a-SrTiO3, reaction Sr-O + HCl → Sr-Cl + H-O of one molecule with one Sr-O bond, typical Sr–O bond of 2.59 Å, with 7 O around the attacked Sr and 1 Ti plus 3 Sr on the leaving O, at angles of 89°, 97° and 110° to the bond, after reaction by r2SCAN+rVV10 (remark: a learned potential made the glass; other bonds change too; the molecule falls apart with no barrier) -> distance between the attacked Sr and the leaving O 3.28 Å, Sr–Cl distance (attacked atom to the molecule's Cl) 2.97 Å, distance of the transferred hydrogen atom from the molecule's chlorine atom 2.22 Å, distance between the leaving O and the transferred H 0.98 Å